Simulation summary

## VCo4Al5 (P4/mmm), (110) surface, 4.0 Å film
r2SCAN+rVV10 results
surface energy: 2.60 J m⁻²